DFT results

Within r²SCAN+rVV10//rev-vdW-DF2, CH3CHCHC(ads) → CH2CHCHC(ads) + H(ads) on Si-terminated tetragonal WSi2(112) (remark: the same calculation in rev-vdW-DF2 missed its lab check) is found to have a transition-state energy relative to the adsorbed reactant of 1.29 eV.

Within B2GP-PLYP-D3(BJ)//ωB97X-D3(BJ), the gas-phase ion-pair formation e⁻ + HfCp(NMe2)2 → HfCp(NMe2)⁺ (rearranged) + NMe2⁻ + e⁻ (remark: not checked against measurements) is found to have a thermochemical threshold Eth(0 K) of 8.98 eV.

Within PBE0-D3(BJ) on r²SCAN+rVV10 geometries, the reaction Si-C + NH3 → Si-NH2 + H-C of one molecule with one Si-C bond in amorphous Si-O-C network in which 9% of the atoms are C and none are H (model stoichiometry Si42C10O64) (at one 1.96 Å bond picked for a low product, with the attacked Si bonded to 3 O and 1 C, and the leaving C to 4 Si at angles of 105°, 106° and 127° to the bond) (remark: not checked against measurements; the glass is a bond-switching model; other bonds change too) is found to have a pre-reactive complex energy relative to the separated reactants (free molecule and empty glass) of -0.60 eV.

the solution-phase equilibrium C2H8N2 + [Sn(H2O)5]²⁺ ⇌ [Sn(C2H8N2)(H2O)2]²⁺ + 3 H2O (solvent: water) (ligand, in any protonation state: ethylenediamine) was studied in r²SCAN-D4/SMD//B3LYP-D4 with 12 explicit outer waters (remark: the same calculation in ωB97M-V/SMD missed its lab check; the method's mean absolute error on like measurements is 1.9 log units; a structure keeps a stray imaginary mode), where its log stability constant (log₁₀ K) at 25 °C equals 5.0.

Within r2SCAN meta-GGA, the palladium–vacancy pair (v_Cu–Pd_Cu) in fcc copper (in the lowest form on its migration path) (remark: a rival form or path lies close; the same calculation in PBEsol missed its lab check) is found to have a lowest principal value of the force dipole tensor (positive when it dilates the crystal) of -1.0 eV, an intermediate principal elastic dipole component (sign convention: positive = expansive) of 0.2 eV and a largest eigenvalue of the defect force-dipole tensor (positive when the defect expands the lattice) of 0.5 eV.

Within r2SCAN meta-GGA, a hafnium dopant on a boron site (Hf_B) in cubic boron nitride (remark: this charge state isn't settled) is found to have a nearest-neighbour Hf–N distance, charge state 0 of 1.87 Å and an off-center displacement of Hf (charge state 0) of 0.17 Å.

Within r²SCAN+rVV10, (tert-butyl)phosphine adsorbed on SiOCH, modeled as methylated amorphous SiO2 with 2.8 Si-CH3 and 1.4 OH per nm² (1.45 nm² cell) (remark: not checked against measurements; one patch of a glass that a learned potential made; the slab may have a lower form) is found to have an energy of molecular adsorption, with negative values meaning bound of -0.66 eV.

the second transition state in the aqueous cleavage of the Si-N bond of Si(OSiH3)2(NH2)-NHSiH3 (a cluster model of silicon oxynitride) by F⁻ (3 further explicit waters, etchant at 1 mol/L, associative path; at this point: H transfer) was studied in ωB97M-V/SMD//B3LYP-D4, where its Si-N Wiberg bond order (bond to the leaving group) equals 0.78, its intrinsic atomic orbital partial charge on the central silicon atom equals 1.84 e and its IAO partial charge of the leaving nitrogen atom equals -1.17 e.

Within transition-state theory on r²SCAN+rVV10, the reaction [C5H7O2]* + Ru(chd)(CO)3 → [C5H7O2]Ru(chd)(CO)2* + CO (Ru(chd)(CO)3 = tricarbonyl(1,3-cyclohexadiene)ruthenium) at a full inhibitor layer of acetylacetone (enol) (bound by Hacac + NH2* → C5H7O2* + NH3; 3.4 per nm²), less one molecule per cell, on a-Si3N4 with 4.3 NH2/nm² and 4.3 NH/nm² (1.16 nm² cell, gas at 10 Pa) (remark: not checked against measurements; a lower path may exist; from a constrained structure, not a true saddle; its edge-sharing tetrahedra may be unusually reactive; one patch of a glass that a learned potential made; the separated products may be too high; the slab has a lower form; with estimated vibrations) is found to have a common logarithm of the net per-site reaction rate in s⁻¹ at 150 °C, competition from other reactions ignored of -14.5, a common logarithm of the net per-site reaction rate in s⁻¹ at 250 °C, competition from other reactions ignored of -11.9 and a common logarithm of the net per-site reaction rate in s⁻¹ at 350 °C, competition from other reactions ignored of -10.1.

CH3CH2CH2* → CH3CH2CH* + H* on the Mo/N-terminated β-Mo2N(001) surface was studied in harmonic transition-state theory on RPBE//rev-vdW-DF2, where its log10 k_fwd (s⁻¹) at 200 °C equals 5.4, its log10 k_fwd (s⁻¹) at 300 °C equals 6.7, its log10 k_fwd (s⁻¹) at 400 °C equals 7.6 and its log10 of the reverse rate constant in s⁻¹ at 300 °C, per site at unit coverages equals 6.5.

Within r²SCAN-D4//rev-vdW-DF2, the sublimation 1/2 Zn2(C10H12NO)2(Et)2(s) → ZnC12H17NO(g) (C10H12NO has SMILES CC(C)N=c1cccccc1[O-]) (molecular crystal, space group P-1, 1 formula unit per primitive cell) (remark: the same calculation in rev-vdW-DF2 missed its lab check on differences between like compounds) is found to have an electronic sublimation energy (no vibrational corrections) of 121.0 kJ mol⁻¹ and a subl. enthalpy (298 K, ΔE_static − 2RT approximation) of 116.0 kJ mol⁻¹.

Within ωB97M-V//ωB97X-D3(BJ), the ionizing collision of an electron with a free RhOCl2 molecule producing RhOCl + Cl⁺ + 2e (remark: not checked against measurements) is found to have a thermochemical threshold Eth(0 K) of 15.63 eV.

the Rh_6 cluster on the clean wurtzite ZnO(10-10) surface was studied in r²SCAN+rVV10 (remark: this method missed its lab check; reactions weren't searched for, so a lower one may exist), where its ΔE (surface-bond-breaking vs lowest-energy intact configuration) equals -0.28 eV.

a single F-for-O substitution in an amorphous oxide with cation composition In:Ga:Zn = 1:3:2 (at an O site originally bonded to Ga at 1.82 Å, Ga at 1.88 Å, Zn at 1.94 Å) was studied in HISS (remark: a learned potential made the glass; not checked against measurements; one site in one model), where its reaction energy for filling the oxygen vacancy with ½F2 (charge state 0 → +1, Fermi level at the CBM, negative if favorable) equals -3.81 eV and its reaction energy for filling the oxygen vacancy with ½F2 (charge state +2 → +1, Fermi level at the CBM, negative if favorable) equals -6.08 eV.

Within HSE06 hybrid DFT, a scandium dopant on a germanium site (Sc_Ge) in rhombohedral germanium(II) telluride (with the pure elements as reservoirs) (remark: a hybrid suits this metal reservoir poorly; not checked against measurements) is found to have a formation energy for EF in the middle of the band gap of -2.61 eV, a defect charge state q (EF at midgap) of 1 e and a formation energy in the +1 charge state with the Fermi level at the valence band maximum of -2.97 eV.

Within LAK on r²SCAN geometries, Si-doped GaN (P63mc, 6.25% of N sites substituted, 2.7×10²¹ cm⁻³) (periodic array of neutral dopants, at the undoped r2SCAN lattice, no spin-orbit coupling) (remark: not checked against measurements) is found to have a net magnetic moment per dopant of 0.56 μB, a Si magnetic moment of 0.12 μB and a magnetic moment on the atoms neighboring Si of 0.10 μB.